DFT results

When KOsOCl4 [C2/m] is calculated with r2SCAN+D3(BJ), the a is 12.19 Å, the cell length b is 3.692 Å, the lattice parameter c is 7.242 Å, the D_calc is 4.153 g/cm³, the mean NN distance is 2.313 Å and the conventional unit-cell parameter β is 108.3 degrees. When W2Fe3Si [P63/mmc] is calculated with GGA-PBEsol, the a is 4.698 Å, the lattice parameter c is 7.555 Å, the D_calc is 12.96 g/cm³, the mean NN distance is 2.444 Å and the closest atom–atom distance is 2.288 Å. We ran r²SCAN on ordered Cd0.75Hg0.25S [P1] and found that its a is 4.174 Å, its cell length b is 7.964 Å and its lattice parameter c is 12.95 Å. When CdZn2S3 [Imm2] is calculated with r²SCAN, the a is 3.899 Å, the cell length b is 11.77 Å and the lattice parameter c is 5.576 Å. We ran r²SCAN on Pd_Si in Ti3C2Si [P63/mmc] (1-in-8 replacement) and found that its a is 3.068 Å, its lattice parameter c is 17.77 Å, its mean dopant–neighbour distance over the 6 closest atoms is 2.748 Å and its change in average atomic volume is 0.547 %. When MnCo4Ga3 [R-3m] is calculated with r²SCAN, the a is 4.034 Å and the lattice parameter c is 19.81 Å. When As_O in CsK4CuO2Se [P4/mmm] (1-in-8 replacement) is calculated with r²SCAN, the a is 5.377 Å, the lattice parameter c is 9.623 Å, the average distance from the dopant atom to the nearest neighboring atom is 2.135 Å and the change in average atomic volume is 6.217 %. When Bi_Ta (site 4 of 4) in a sheet of Ta4WSe10 (1-in-8 replacement) is calculated with r²SCAN, the a is 3.493 Å, the cell length b is 15.32 Å, the vertical distance between the top and bottom atoms is 3.397 Å, the mean dopant–neighbour distance over the 6 closest atoms is 2.845 Å and the relative change in area per atom is 3.896 %. We ran GGA-PBEsol on Sr_Y in YPt3Ga3 [R-3] (1-in-4 replacement) and found that its a is 6.807 Å, its lattice parameter c is 18.29 Å, its mean dopant–neighbour distance over the 12 closest atoms is 3.055 Å and its change in average atomic volume is 1.732 %. When Pb_Sn in HfZrSn [P4/nmm] (1-in-8 replacement) is calculated with r²SCAN, the a is 4.155 Å, the lattice parameter c is 7.921 Å, the mean dopant–neighbour distance over the 9 closest atoms is 3.031 Å and the change in average atomic volume is 0.460 %. We ran r²SCAN on YSc2InN4 [Pmmm] and found that its a is 3.295 Å, its cell length b is 4.701 Å and its lattice parameter c is 6.519 Å. When CdZn3Te4 [R3m] is calculated with r²SCAN, the a is 4.392 Å and the lattice parameter c is 43.34 Å. We ran r²SCAN on Ir_Ru (next to 1 Ag, 7 Al, 2 Co and 4 Ru) in Ru3CoAgAl5 [Cm] (1-in-9 replacement) and found that its a is 14.51 Å, its cell length b is 3.097 Å, its lattice parameter c is 6.355 Å, its mean dopant–neighbour distance over the 14 closest atoms is 2.806 Å and its change in average atomic volume is 0.158 %. We ran r²SCAN on In_Ag in Mg2Au2Ag [P4/mbm] (1-in-8 replacement) and found that its a is 7.512 Å, its lattice parameter c is 3.277 Å, its mean dopant–neighbour distance over the 14 closest atoms is 3.244 Å and its change in average atomic volume is 0.575 %. We ran GGA-PBEsol on Eu_In (site 2 of 2) in InGa2N2As [P3m1] (1-in-8 replacement) and found that its a is 3.560 Å, its lattice parameter c is 17.84 Å, its mean dopant–neighbour distance over the 4 closest atoms is 2.297 Å and its change in average atomic volume is 0.794 %. When ordered RbNa0.5Li0.5Te [P-4m2] is calculated with GGA-PBEsol, the a is 5.030 Å, the lattice parameter c is 8.098 Å, the D_calc is 3.697 g/cm³, the mean NN distance is 3.238 Å and the mean bond length at the Na site for 4-fold coordination is 3.010 Å.